Crystal  Symmetry  Case  Functional  Remark  Result
Sc<sub>2</sub>HfGa intermetallic  -  (110)-oriented film, about 9 Å thick, orientation given in the ordered crystal's axes, with indium in place of the outermost gallium  vdW-DF3-opt2  -  N(E) within ~0.2 eV of E<sub>F</sub> 1.371 states/eV per atom
K3Au3As2  R-3m  neutral K vacancy (14-fold site), 32-atom cell, from the pure elements  PBEsol+D3(BJ)  doubtful: it includes the strain energy of another functional's geometry  formation energy 2.43 eV
tetragonal MgRh<sub>2</sub>Al intermetallic  P4/mmm, No. 123  -  SCAN+rVV10  doubtful: it includes the strain energy of another functional's geometry  formation energy from the elements -1.00 eV/atom
TiPt2Al4  R-3m  (0001) surface, 13.8 Å film  PET-OMat-S (machine-learned potential)  -  surface energy σ 1.43 J/m²